Simulation summary

reduced-density amorphous InGaZnO4 (ρ = 4.75 g cm⁻³), O atom (bonded to 1 In and 2 Ga at 1.84 to 2.11 Å) (the higher in coupling of 2 such), melt-quench model no. 5, without defects
functional: HSE06 on r²SCAN geometries
remark: such values missed their lab check; a learned potential made the glass
C_Q(¹⁷O): 5.63 MHz

amorphous In-Ga-Zn oxide (In:Ga:Zn = 2:1:2), O atom (bonded to 4 In; to 3 In without the defect; 2.78 Å from the defect) at an O vacancy holding one H (charge -1; as H on metal; the missing O was bonded to 3 In and 1 Ga; nearest metals Ga at 1.6 Å, In at 2.2 Å, In at 2.4 Å, In at 2.5 Å and Ga at 3.4 Å)
functional: r2SCAN
remark: such values missed their lab check; a learned potential made the glass; it may ionize in a larger cell; metals trap two of the electrons, and in HSE06 such forms are almost never as stable as charge +1; includes a lasting rearrangement of the glass; the sign means little, as η is near 1
C_Q(¹⁷O): 2.92 MHz
ηQ: 0.94

amorphous In-Zn mixed oxide with a molar In-to-Zn ratio of 1:1, O atom (bonded to 3 In and 1 Zn; 2.61 Å from the defect) at an O vacancy holding two H (charge 0; as two H on metals; the missing O was bonded to 3 In and 1 Zn; nearest metals Zn at 1.9 Å, In at 2.1 Å, In at 2.2 Å, In at 2.7 Å and Zn at 3.2 Å)
functional: LAK on r²SCAN geometries
remark: such values missed their lab check; a learned potential made the glass
C_Q(¹⁷O): 2.50 MHz

amorphous 1:1:4 indium-gallium-zinc oxide, O atom (bonded to 4 Zn; 3.22 Å from the defect) at interstitial H (charge -1; as H on metal; nearest metals Ga at 1.6 Å, Zn at 2.6 Å, Zn at 2.9 Å, Zn at 3.0 Å and Zn at 3.0 Å)
functional: HSE06 on r²SCAN geometries
remark: such values missed their lab check; a learned potential made the glass; usually not the lowest form at this charge; the sign means little, as η is near 1
C_Q(¹⁷O): 2.41 MHz

amorphous In-Ga-Zn oxide (In:Ga:Zn = 4:2:3), O atom (bonded to 1 In, 1 Ga and 1 Zn; 2.75 Å from the defect) at an O vacancy (charge +2; the missing O was bonded to 2 In, 1 Ga and 1 Zn; nearest metals Zn at 2.0 Å, In at 2.3 Å, In at 2.4 Å, Ga at 2.5 Å and Ga at 2.7 Å)
functional: r2SCAN
remark: such values missed their lab check; a learned potential made the glass
C_Q(¹⁷O): 4.85 MHz
ηQ: 0.05

amorphous In-Zn oxide (In:Zn = 1:5), O atom (bonded to 2 In and 2 Zn; 3.19 Å from the defect) at an O vacancy (charge 0; the missing O was bonded to 3 In and 2 Zn; nearest metals In at 1.5 Å, Zn at 2.2 Å, Zn at 2.3 Å, In at 2.6 Å and In at 2.6 Å)
functional: LAK on r²SCAN geometries
remark: such values missed their lab check; a learned potential made the glass
C_Q(¹⁷O): -2.29 MHz

amorphous In-Ga-Zn oxide (In:Ga:Zn = 2:2:1), O atom (bonded to 2 In, 1 Ga and 1 Zn at 1.96 to 2.30 Å), defect-free, quenched sample 5
functional: HSE06 on r²SCAN geometries
remark: such values missed their lab check; a learned potential made the glass
C_Q(¹⁷O): 1.48 MHz

amorphous In-Ga-Zn oxide (In:Ga:Zn = 2:1:1), O atom (bonded to 3 In and 1 Zn; to 2 In and 2 Zn without the defect; 2.60 Å from the defect) at interstitial H (charge +1; as a hydroxyl; nearest metals Zn at 2.4 Å, In at 2.6 Å, Zn at 2.6 Å, Ga at 2.7 Å and In at 2.8 Å)
functional: LAK on r²SCAN geometries
remark: such values missed their lab check; a learned potential made the glass; includes a lasting rearrangement of the glass; the sign means little, as η is near 1
C_Q(¹⁷O): -2.67 MHz

amorphous 5:1:3 indium-gallium-zinc oxide, O atom (bonded to 2 In, 1 Ga and 1 Zn at 1.87 to 2.51 Å), melt-quench model no. 3, without defects
functional: LAK on r²SCAN geometries
remark: such values missed their lab check; a learned potential made the glass
C_Q(¹⁷O): -2.57 MHz

amorphous 1:1:2 indium-gallium-zinc oxide, O atom (bonded to 3 In and 1 Zn at 1.98 to 2.30 Å), melt-quench model no. 4, without defects
functional: r2SCAN
remark: such values missed their lab check; a learned potential made the glass
C_Q(¹⁷O): 3.35 MHz
ηQ: 0.54

amorphous 3:1:1 indium-gallium-zinc oxide, O atom (bonded to 2 In and 2 Zn; 2.68 Å from the defect) at an O vacancy holding two H (charge +2; as one H on metal and a hydroxyl; the missing O was bonded to 1 In and 3 Zn; nearest metals In at 2.0 Å, Zn at 2.1 Å, Zn at 2.3 Å, Zn at 2.8 Å and Zn at 3.1 Å)
functional: r2SCAN
remark: such values missed their lab check; a learned potential made the glass
C_Q(¹⁷O): 5.09 MHz
ηQ: 0.15

amorphous In-Ga-Zn oxide (In:Ga:Zn = 2:3:1), O atom (bonded to 3 Ga; 2.63 Å from the defect) at an O vacancy holding one H (charge +1; as H on metal; the missing O was bonded to 1 In and 2 Ga; nearest metals Ga at 2.0 Å, In at 2.0 Å, Ga at 2.4 Å, Ga at 3.5 Å and Zn at 3.5 Å)
functional: LAK on r²SCAN geometries
remark: such values missed their lab check; a learned potential made the glass
C_Q(¹⁷O): 5.24 MHz